First-principles data

1. ordered Cd0.5Zn0.5Te in No. 160, neutral native Te interstitial (Te_i), in-plane biaxial strain of -3%, (0001) orientation (pseudocubic {111}), 28-atom simulation cell: GGA-PBEsol greatest distance moved by any host atom 1.981 angstrom
2. NbW4S5Se5, Bi substituting for Se (site 1 of 5) in a sheet, 1 in 10: HLE17 (remark: doubtful) work function 6.32 eV